Computed values

Calculations on CsAgTiTe3 (space group P21/m) with r2SCAN+rVV10 yield a formation enthalpy of -0.82 eV/atom.
With r²SCAN, we obtain for scandium gold tin silicide (Sc2Au2SnSi) (space group Pm) a formation enthalpy of -0.78 eV/atom.
Calculations on francium yttrium copper sulfide (FrY2CuS4) (space group Cmcm) with r²SCAN yield a formation enthalpy of -1.86 eV/atom.
With r²SCAN, we obtain for LaMgAg4 (space group F-43m) a formation enthalpy of -0.22 eV/atom.
Calculations on lanthanum scandium sulfide (La3ScS6) (space group R-3) with r2SCAN+rVV10 yield a formation enthalpy of -2.40 eV/atom.
With r²SCAN, we obtain for sodium scandium protactinium selenide (Na4Sc3PaSe8) (space group R-3m) a formation enthalpy of -1.75 eV/atom.
Calculations on Mg3PdGa intermetallic (space group Pm) with r²SCAN yield a formation enthalpy of -0.33 eV/atom.
With r²SCAN, we obtain for copper zinc silicide (Cu14ZnSi) (space group Amm2) a formation enthalpy of -0.01 eV/atom.
Calculations on sodium copper uranium sulfide (NaCuUS4) (space group P21/m) with r²SCAN yield a formation enthalpy of -1.16 eV/atom.
Calculations on HfNiIrIn (space group F-43m) with r²SCAN yield a formation enthalpy of -0.58 eV/atom.
Calculations on PbH3SBr3 (space group Cm) with r2SCAN+rVV10 yield a formation enthalpy of -0.53 eV/atom.
Calculations on barium plutonium oxide (Ba5Pu2O12) (space group P-1) with r2SCAN+U yield a formation enthalpy of -2.81 eV/atom.
Calculations on cesium lead chloride (CsPb3Cl7) (space group C2/m) with r2SCAN+rVV10 yield a formation enthalpy of -1.59 eV/atom.
Calculations on Pt3In2Ga2 (space group C2/m) with r²SCAN yield a formation enthalpy of -0.60 eV/atom.
With r²SCAN, we obtain for LaP5O14 (lanthanum ultraphosphate) (space group Pmna) a formation enthalpy of -2.54 eV/atom.
Calculations on MgAgSn intermetallic (space group I4/mmm) with r²SCAN yield a formation enthalpy of -0.07 eV/atom.